Computed values

Compound  Symmetry  System  Functional  Remark  Energy to form one repeat length of step edge [meV]  Step line energy [meV/Å]
nickel  Fm-3m  B step edge (close-packed, triangular microfacet) on the (111) face, unreconstructed, one layer high, from the vicinal (553) surface with terraces 9.2 Å wide  PBEsol  the same calculation in r2SCAN+rVV10 missed its lab check  418  170.7